Computed values

formula  space group  system  lab value  method  remark  result
ordered Si<sub>0.5</sub>Ge<sub>0.5</sub>  #156  -  Si0.5Ge0.5 (alloy, amorphous): optical gap 1.45 eV (film, hydrogenated a-Si,Ge:H, about 50 at.% Ge, glow discharge, Tauc plot)  r²SCAN0  -  theoretical widest gap near the Fermi level 1.863 eV; theoretical gap between filled and empty levels 1.863 eV
Li4MgHg2Ge  R3m  neutral Li-on-Hg antisite (14-fold site), 32-atom cell, from the pure elements  -  GGA-PBE  doubtful: it includes the strain energy of another functional's geometry  defect formation energy 0.18 eV
Rb2O  R-3m  (10-11) surface, 10.9 Å film  -  HSE06@PBE  -  ionization potential 2.91 eV
ordered ZrGe<sub>0.5</sub>Si<sub>0.5</sub>O<sub>4</sub>  #82  neutral Ge<sub>Zr</sub> center (site 2 of 2), 24-atom host supercell  -  HSE03  -  theoretical gap between filled and empty levels 2.722 eV
ordered CdTe<sub>0.75</sub>Se<sub>0.25</sub>  #160  (111) biaxial strain, ε<sub>∥</sub> = -3%  -  DFT-LDA  -  lattice constant a 8.675 Å; lattice constant c 11.25 Å
S1 Se3 Ta1 W1  #156  Sb<sub>W</sub> center, substituted fraction x = 1/4  -  DFT-LDA  doubtful: it includes the strain energy of another functional's geometry  substitution energy 3.87 eV
Hg2 Se5 Te1 Zn4  #156  Tl<sub>Hg</sub> center (next to 4 Se), Tl doping level: 25%  -  GGA-PBEsol  doubtful: the moment doesn't fit the electron count, so bands are partly filled on this k-mesh  net spin moment of the cell 0.616 μB; largest spin moment on one atom 0.145 μB
Fe4 Ni1(100) surface  #12  5.7 Å slab  -  revPBE  doubtful: it includes the strain energy of another functional's geometry  surface energy 2.71 J/m²
Al4PAs3  Pmm2  neutral P vacancy, 32-atom cell  -  DFT-LDA  doubtful: the moment doesn't fit the electron count, so bands are partly filled on this k-mesh  net spin moment of the cell 0.659 μB; largest spin moment on one atom 0.148 μB
Sn  P63/mmc  (0001) surface, 3.8 Å film, hydrogen-capped  -  GGA-PBEsol  -  distance between the film's outermost nuclei other than H 0.836 Å; shortest distance between two atoms other than H 2.794 Å
Cd1 Pb1 Se2(100) surface  #31  6.1 Å slab  -  PET-OMat-S (machine-learned potential)  -  surface energy 0.42 J/m²
In2 O3(100) surface  #12  19.3 Å slab  -  r²SCAN+D3(BJ)  doubtful: it includes the strain energy of another functional's geometry  surface energy 0.86 J/m²